Computed values

decomposition of surface-bound RuO$_{3}$ to surface-bound RuO$_{2}$ and O on Ru(0001) already carrying 9.8 O adatoms per nm², 1.02 nm² surface supercell by rev-vdW-DF2 (remark: this method missed its lab check on clean surfaces' barriers; any barrier to entering the layer is left out) → energy of the transition state relative to the gas-phase reactant -2.83 eV
stepped Si(001)-(2×1) with rebonded SB steps, H-terminated except at the reaction site, reaction Si3H8(g) → Si2H5* + SiH3* (dissociative adsorption) at two neighbouring rebonded atoms at a step's foot (bare Si and bare Si), surface cell area 4.73 nm² by r2SCAN+rVV10 (remark: not checked against measurements) → adsorption energy before reaction (negative if bound) -0.53 eV, reaction energy (from the separated reactants to the product) -2.81 eV
the reaction SiBr3CH3* → SiBr2CH3* + Br* on Si-terminated C49-TiSi2(021) (axes a < c < b) by harmonic transition-state theory on RPBE//rev-vdW-DF2 → log10 of the backward rate constant in s⁻¹ (300 °C, per site at unit coverages) -0.4, log10 of the reaction probability per collision from the gas (300 °C) -14.0
bcc Mo(110) / Lu-terminated C15 Al2Lu(111) junction, listed bottom to top, 14:4 surface-cell match, strain ≤ 2.9%, close-packed rows parallel by PBEsol + Landauer transport (remark: the same calculation in r2SCAN missed its lab check on sharp joins of pure metals; an idealized interface) → specific resistance 2.08 fΩ m², mean electron reflection probability (incident from the lower Mo) 75.3 %, mean electron reflection probability (incident from the upper Al2Lu) 46.9 %, Landauer conductance per area 0.2936 ×10¹⁵ S/m²
gaseous ZnEt(NHtBu), name: (tert-butylamido)(ethyl)zinc by ωB97X-D3(BJ) → Zn-C distance (center to ligand) 1.941 Å, Zn-N distance 1.816 Å, C-Zn-N angle 178 degrees
hydroxylated monoclinic ZrO2(-111), with 4.5 bridging OH per nm², band of the rock of CH3 bonded to Si (the highest in wavenumber of 3 such; 3 modes per cell) at the reacting site after the step O-H* + SiMe3(NMe2) → O-SiMe3* + HNMe2, 1.3 nm² cell by PBEsol (remark: such values missed their lab check in r2SCAN+rVV10; the product may have lower forms) → harmonic wavenumber (intensity-weighted mean) 827 cm-1
wz-Al$_{0.75}$Sc$_{0.25}$N:Mg,Ti with 8.33% Mg and 8.33% Ti as percentages of all cation sites, relaxed lattice parameters and positions (zero stress), one Al$_{28}$Sc$_{12}$Ti$_{4}$Mg$_{4}$N$_{48}$ SQS, no configurational averaging by PBEsol (remark: the same calculation in r2SCAN+rVV10 missed its lab check) → optical permittivity perpendicular to c 5.61, optical permittivity along c 6.04
monoclinic (P21/c) HfO2 with Sc on 6.25% of the cation sites and W on 3.12% of the cation sites, stress-free, one quasi-random Hf29Sc2WO64 cell by HSE06 (remark: not checked against measurements) → mean optical permittivity 4.32
beta-Ga2O3 (C2/m), Se on O's site, charge 0, on the O site with 3 Ga at 1.84 to 1.94 Å, atom: O with 4 Ga at 1.89 to 2.11 Å, 2.9 Å from the defect by HSE06 ΔSCF on r2SCAN geometries (remark: such values missed their lab check) → core-level O 1s binding-energy shift (relative to the same site in the perfect crystal) -0.29 eV, core-level O 1s binding-energy shift (relative to the mean over O's sites in the perfect crystal) -0.19 eV
free-standing (100) slab of antipolar orthorhombic (Pbca) Hf$_{0.5}$Zr$_{0.5}$O$_{2}$ with 6 cation layers, Miller indices referred to a 10.0 × 5.2 × 5.1 Å cell, alternating Hf and Zr planes, clean surface by one-shot HSE06 on r2SCAN+rVV10 orbitals and geometries (remark: not checked against measurements; the k-mesh can miss a band edge) → electron affinity (from the bulk band edge, mean of both faces) 2.89 eV
bare TiN(100), reaction Ru(tmm)(CO)3 → Ru(tmm)(CO)2* + CO* (Ru(tmm)(CO)3 = tricarbonyl(trimethylenemethane)ruthenium) at a full inhibitor layer of acetic acid (bound by AcOH → C2H3O2* + ½ H2; 5.6 per nm²), 1.78 nm² cell, gas at 10 Pa by transition-state theory on r2SCAN+rVV10 (remark: not checked against measurements; from a constrained structure, not a true saddle; its electronic state is in doubt; the final products' energy is unknown; with estimated vibrations) → log10 of the net rate per site in s⁻¹, ignoring competing reactions (150 °C) -36.2, log10 of the net rate per site in s⁻¹, ignoring competing reactions (250 °C) -29.7, log10 of the net rate per site in s⁻¹, ignoring competing reactions (350 °C) -25.3
gas-phase dissociation GaMe(OH)2⁻ → Ga(OH)2 + CH3⁻ by ωB97M-V//ωB97X-D3(BJ) (remark: not checked against measurements) → dissociation energy at 0 K 3.34 eV
reaction of HCl with Hf(OH)$_{2}$F–OHf(OH)$_{3}$ (model compound for HfO$_{2}$) that cleaves the Hf–O linkage in aqueous solution, microsolvated by 3 additional H2O, c(preassociated etchant) = 1 mol/L, entering ligand first adds to the metal center by ωB97M-V/SMD//B3LYP-D4 (remark: this method missed its lab check; includes the metal's uptake of water; the metal may hold too few waters; forms with a further bridge, which can be much lower, were left out) → electronic energy of the reactant complex relative to the separated reactants -193.9 kJ/mol, electronic energy of the first transition state relative to the separated reactants (Hf-Cl forms) -179.6 kJ/mol, electronic energy of the intermediate relative to the separated reactants (with the bond whole and a new group other than water on the metal) -219.5 kJ/mol, electronic energy of the second transition state relative to the separated reactants (Hf-O breaks) -157.4 kJ/mol, electronic energy of the product complex relative to the separated reactants -170.6 kJ/mol
SiCl4 adsorbed on Si-terminated tetragonal MoSi2(112) precovered with 12.1 O per nm², 1.24 nm² cell by rev-vdW-DF2 (remark: this method missed its lab check on clean surfaces; the surface itself rearranges; the layer has a lower arrangement that the search missed; may include a further rebuilding of the surface) → adsorption energy (negative if bound) -0.52 eV, change in adsorption energy from the clean surface (positive if weaker) -0.11 eV
trimethylsilylated α-cristobalite SiO$_{2}$(101) (2.4 OSiMe3/nm², 2.4 OH/nm²), C atom (in CO2; bonded to 2 O, and to C of the surface) of reacted CO2 (turned into C2H3O2 (with CH3 from the slab, on Si)), coverage = 0.61/nm2 by PBEsol ΔSCF on r2SCAN+rVV10 geometries (remark: not checked against measurements; one of several forms of this termination; other products may be lower; less sure, as electrons probably drifted into a level that the hole pulls down) → core-level C 1s binding-energy shift (relative to C bonded to 2 O in gaseous CO2) -3.45 eV
WF$_{6}$* + SiCl$_{3}$* -> WF$_{5}$* + SiCl$_{3}$F* on Si-terminated tetragonal WSi$_{2}$ (112) by harmonic transition-state theory on optB88-vdW//rev-vdW-DF2 (remark: the same calculation in rev-vdW-DF2 missed its lab check on barriers; a much lower path may exist; further bonds break past the saddle) → log10 of the forward rate constant in s⁻¹ (200 °C, per site at unit coverages) -5.5, log10 of the forward rate constant in s⁻¹ (300 °C, per site at unit coverages) -2.4, log10 of the forward rate constant in s⁻¹ (400 °C, per site at unit coverages) -0.2, log10 of the backward rate constant in s⁻¹ (300 °C, per site at unit coverages) -1.3